Computed values

| compound | symmetry | functional | E_form [eV/atom] |
|---|---|---|---|
| Zr2NCl | P-6m2 | PET-OMat-S (machine-learned potential) | -1.19 |